First-principles data

rev-vdW-DF2 on r2SCAN+rVV10 geometries gives one H2S molecule on free-standing nanoporous graphene (one C6 ring removed, 6 pore-edge C atoms replaced by N) (remark: r2SCAN+rVV10 missed its lab check on the few such cases measured; the molecule can also react with the sheet; partly strain, at r2SCAN+rVV10's lattice constant) a potential energy at the permeation saddle point relative to infinite gas–sheet separation of 0.70 eV. rev-vdW-DF2 on r2SCAN+rVV10 geometries predicts that one H2 molecule on suspended single-layer h-BN with a tetravacancy (one N plus its three neighbors) whose 6 edge atoms are substituted with O (remark: r2SCAN+rVV10 missed its lab check on the few such cases measured; partly strain, at r2SCAN+rVV10's lattice constant) has a potential energy at the permeation saddle point relative to infinite gas–sheet separation of 0.314 eV and an activation energy for permeation from the physisorbed state of 0.39 eV.